At the r²SCAN level, the point defect Sn_As in H6AsNO4 (I-42d) (1 out of 4) (remark: doubtful: the cell's symmetry or starting geometry may have kept it from a lower structure) shows a largest spin moment on one atom of 0.200 μB.
At the r2SCAN+D3(BJ) level, a sheet of CaSb2F12 (C2) (2 layers) shows an electron affinity of 5.4 eV.
At the r²SCAN level, Mn2NiGe (P4/mmm) shows a lattice constant a of 3.792 Å and a lattice constant c of 3.699 Å.
According to r2SCAN+SOC, a neutral Ta vacancy in Ti4TaC4 (I4/m) (36-atom cell) has a density of states within about 0.4 eV of the Fermi level of 0.351 states/eV per atom.
According to PBEsol, the Sc-Ni-Zn-Al compound ScNiZnAl (Imm2) has a computed band gap of 0.0 eV.
At the HSE06 level, the point defect Bi_P (next to 3 Nb and 3 Ti) in Nb3TiC2P2 (P3m1) (1 out of 8) shows a substitution energy of 3.5 eV.
At the optB88-vdW level, the (010) surface of LaHS2 (P21/m) (13.2 Å film) shows a surface energy of 0.7 J/m².
At the HSE06 level, Ag3BrI2 (0 1 0) (Imm2) (slab thickness = 13.5 Å) (remark: doubtful: it includes the strain energy of another functional's geometry) shows a surface energy of 0.1 J/m².
At the PBEsol level, the point defect Al_Zn in strontium zinc nitride (Sr3ZnN) (R-3m) (1 out of 7) shows a substitution energy of -0.1 eV.
At the HISS level, a (1 0 0)-oriented surface of LaVO4 (lanthanum orthovanadate) (P4/nbm) (slab thickness = 8.6 Å) shows an electron affinity of 3.4 eV.
According to MACE-MPA-0 (machine-learned potential), a (1 0 0)-oriented surface of iron rhodium germanide (FeRh2Ge) (I4/mmm) (slab thickness = 7.9 Å) has a surface energy of 1.7 J/m².
According to HSE06, Al2Ga6P2SiSb5 (P1) (two dopants in close proximity) has a computed widest gap near the Fermi level of 0.508 eV and a computed gap between filled and empty levels of 0.000 eV.
According to SevenNet-0 (machine-learned potential), MgZn2-type Ni2U (10-10) (slab thickness = 8.4 Å) has a surface energy of 1.7 J/m².
At the PBEsol level, lanthanum zinc silicide (LaZn3Si) (I4mm) shows a bulk modulus of 89 GPa.
According to HSE06, a neutral Te vacancy (next to 3 Co and 2 Nb) in NbCo2Te3 (P21/m) (24-atom cell, from the pure elements) (remark: doubtful: it includes the strain energy of another functional's geometry) has a formation energy of 1.9 eV.
According to LDA, Sc4Te4Se (1 1 0) (C2/m) (slab thickness = 3.8 Å) has a density of states within about 0.2 eV of the Fermi level of 0.632 states/eV per atom.